Simulation summary

B4N3P in Amm2 was studied in GFN1-xTB (tight binding), where its calculated maximum gap around the Fermi energy equals 3.197 eV and its calculated energy separation between the highest filled and lowest empty states equals 3.197 eV. A (110) slab of Rh3Pd in No. 123 (5.7 Å film) was studied in GGA-PBEsol, where its DOS near E_F (about ±0.2 eV) equals 1.758 states/eV per atom. Within GGA-PBEsol, Ni_Pt (site 5 of 5) in WPt12Cu3 in No. 123 (4.17% Ni) is found to have a unit cell dimension a of 3.869 Å, a unit-cell edge length c of 15.27 Å, an average distance from the impurity site to the 12 nearest atoms of 2.680 Å and a volumetric strain based on volume per atom of -0.852 %. Within PET-OMat-S (machine-learned potential), GdCoBC in No. 9 is found to have a G_H of 64.47 GPa, a polycrystalline Young's modulus (Hill) of 168.8 GPa, a maximum phonon frequency at Γ (simulation cell) of 1161 cm⁻¹, an energy relative to the composition-weighted average of GdCoC2 and GdCoB2 in their Cc forms of -32.01 meV per atom, a Poisson's ratio (Hill) of 0.309 and a longitudinal wave speed c_L in a polycrystal of 5.560 km/s. Within vdW-DF-cx, a (110) slab of Ti4Ru5Sn in No. 123 (8.7 Å film) (remark: doubtful: it includes the strain energy of another functional's geometry) is found to have a surface formation energy of 2.60 J/m2. A15 Mo3Al was studied in vdW-DF3-opt1, where its DOS near E_F (about ±0.4 eV) equals 0.442 states/eV per atom. A (010) slab of Fe2CoNi3 in No. 65 (20.9 Å film) was studied in WC, where its net magnetization equals 1.53 μ_B/atom. Au_i^× in Ba2Au3Sn4As in No. 115 (30-atom cell) was studied in r²SCAN+SOC, where its DOS near E_F (about ±0.4 eV) equals 0.339 states/eV per atom.